Calculated properties

AuBiO₂, (001)-oriented film, slab thickness of about 12 Å, indexed in the ordered cell, Bi atoms nearest the surface replaced with Sb | MGGAC | VBM depth below vacuum 5.53 eV
(100)-oriented CuNb₂O₆ surface [P1̄], 14.6 Å slab | DFT (PBEsol) (remark: not the ground state) | VBM depth below vacuum 5.67 eV
NaSrAs [F-43m], (110) surface, 10.1 Å film | rVV10 | VBM depth below vacuum 3.74 eV
(100)-oriented PbSnSe₂ surface [P4/nmm], 8.7 Å slab | MS0 | VBM depth below vacuum 4.45 eV
(112̄0)-oriented PbRuTeO₆ surface [P312], 5.3 Å slab | DFT (PBEsol) | VBM depth below vacuum 5.72 eV
ThNAt [P4/nmm], sheet, 3 layers | rVV10 | VBM depth below vacuum 5.66 eV
(100)-oriented HfSi₂C₃ surface [Imm2], 4.8 Å slab | r2SCAN meta-GGA | VBM depth below vacuum 4.32 eV
Sr2CdSb2 [Cmc21], (010) surface, 8.8 Å film | MS0 | VBM depth below vacuum 2.94 eV
(112̄0)-oriented AlBNP surface [P3m1], 9.5 Å slab | r2SCAN meta-GGA | VBM depth below vacuum 5.17 eV
(112̄0)-oriented HgGa₄As₄S surface [R3m], 6.0 Å slab | HSE06 hybrid DFT | VBM depth below vacuum 5.65 eV
(100)-oriented GaAl₄N₅ surface [I4̄], 3.5 Å slab | TASK | VBM depth below vacuum 5.42 eV
Mg₂Al₂S₂Se₃ [P3̄m1], freestanding sheet, 1 ML | HSE06+D3 | VBM depth below vacuum 5.32 eV
Ge3Si [Pmm2], (010) surface, 13.0 Å film, hydrogen-capped | DFT-LDA | VBM depth below vacuum 3.83 eV
(100)-oriented Rb₄IrO₄ surface [I4/m], 4.1 Å slab | r2SCAN+D3(BJ)-ATM (remark: not the ground state) | VBM depth below vacuum 1.35 eV
PtPd2Te3Se3, sheet | DFT-LDA (remark: doubtful) | VBM depth below vacuum 4.93 eV
(110)-oriented BaAg₂SiSe₂Te₂ surface [Fmm2], 14.5 Å slab | HISS | VBM depth below vacuum 5.85 eV